DFT results

- hcp Ru [P63/mmc], Zn on Ru's site: GGA-PBEsol (remark: this method missed its lab check) hydrostatic strain-induced shift in formation energy at ΔV/V = -1.5% 4 meV, hydrostatic strain-induced shift in formation energy at ΔV/V = +1.5% -11 meV, change in defect formation energy at -2% biaxial strain in the (001) plane -63 meV, change in defect formation energy at +2% biaxial strain in the (001) plane 3 meV, formation energy change ΔE<sub>form</sub> (uniaxial stress ∥ [100], -1% strain) -12 meV, formation energy change ΔE<sub>form</sub> (uniaxial stress ∥ [100], +1% strain) 2 meV
- isolated system of one neutral helium atom and one neutral beryllium atom, Φ = V/V<sub>C</sub>, with V<sub>C</sub> the bare-nucleus Coulomb repulsion, lowest electronic state found: scalar-relativistic r²SCAN (remark: not checked against measurements) interatomic screening function at 0.05 Å separation 0.782, interatomic screening function at 0.07 Å separation 0.713, interatomic screening function at 0.1 Å separation 0.629, interatomic screening function at 0.125 Å separation 0.573, interatomic screening function at 0.15 Å separation 0.526, interatomic screening function at 0.2 Å separation 0.452
- atomic O adsorbed on Mo(110) precovered with 1.1 PhEt per nm², 1.75 nm² cell, PhEt: ethylbenzene: RPBE//rev-vdW-DF2 (remark: the same calculation in rev-vdW-DF2 missed its lab check on clean surfaces) formation energy ΔE<sub>f</sub> with respect to gaseous H<sub>2</sub>O and H<sub>2</sub> -1.40 eV
- O interstitial in a TaN(001)/amorphous HfO<sub>2</sub>/TaN(001) stack, 1.9 Å from the terminating plane of the electrode at interface 2, density per area 8.0×10¹³ cm⁻²: LAK (remark: one site in one model) Bader charge transfer from defect to electrode, in electrons gained by the electrode -1.14, net atomic charge of O from Bader analysis -1.35 e